First-principles data

* Al(CH₃)₃* on Al-precovered Ru(10-15), 5.9 Al nm⁻², 1.35 nm² cell: r²SCAN+rVV10//rev-vdW-DF2 (remark: the same calculation in rev-vdW-DF2 missed its lab check on clean surfaces; an adsorbed state may be short-lived; it may split as it lands) energy of adsorption (negative = exothermic) -2.26 eV